With r2SCAN, we obtain for CdBiSbO₆ in P312 a hydrogenic donor binding energy of 26.97 meV, an orbit radius of a donor electron in the hydrogenic model of 22.6 Å and a static dielectric constant for point-charge screening of 11.8. With r2SCAN, we obtain for the (001) surface of ReSb5O12(SO4)4 in P-1 an E_vac − E_VBM (semilocal DFT) of 9.47 eV and an electron affinity E_ea calculated with a semilocal XC functional of 7.43 eV.